Simulation summary

Formula & Case & Method & Remark & Stable charge with the Fermi level at the VBM of orthorhombic HfO2 [e] & Stable charge with the Fermi level at the CBM of orthorhombic HfO2 [e] \\
\hline
H interstitial near the o-HfO$_2$(100)/a-SiO$_2$ interface & host a-SiO$_2$, depth from interface 2: 0.8 Å, bonded neighbors: 1 O at q = +1, 2 Hf at q = -1 & HSE06 & one site in one model; shallow levels aren't counted; its depth differs with its charge & 1 & -1 \\